Calculated properties

At the DFT-r2SCAN level, Na2CaPd2 (Pnma) shows a shear modulus of 12 GPa and a Young's modulus of 31 GPa.

According to r2SCAN+D4, HfS₂ (#194) has a shear modulus of 20 GPa and a Young's modulus of 52 GPa.

According to DFT-r2SCAN, CsCl₂F (#62) has a shear modulus of 3 GPa and a Young's modulus of 10 GPa.

According to r2SCAN+U, LTO La₂CuO₄ has a shear modulus of 65 GPa and a Young's modulus of 169 GPa. Experiment gives La2CuO4 (Cmce) a shear modulus of 62.92 GPa (ceramic, corrected to zero porosity) and a Young's modulus of 152 GPa (ceramic, corrected to zero porosity).

At the r2SCAN+rVV10 level, Tl₂Pb₂ZrTe₅ (#76) shows a shear modulus of 20 GPa and a Young's modulus of 50 GPa.

According to DFT-PBEsol, LaZnGa₂AlP₄O (#156) has a shear modulus of 52 GPa and a Young's modulus of 130 GPa.

At the DFT-r2SCAN level, CaY₆O₆N₂ (#225) shows a shear modulus of 99 GPa and a Young's modulus of 244 GPa.

At the DFT-r2SCAN level, BeB₄S₇ (#5) shows a shear modulus of 79 GPa and a Young's modulus of 185 GPa.

At the DFT-r2SCAN level, Er₂NiH₆ (#139) shows a shear modulus of 55 GPa and a Young's modulus of 142 GPa.

At the DFT-r2SCAN level, BaTiSb (#129) shows a shear modulus of 14 GPa and a Young's modulus of 36 GPa.

According to DFT-r2SCAN, Zn₂Ga₃N₄ (#55) has a shear modulus of 65 GPa and a Young's modulus of 172 GPa.

According to DFT-r2SCAN, Cr₃BN (#63) has a shear modulus of 150 GPa and a Young's modulus of 360 GPa.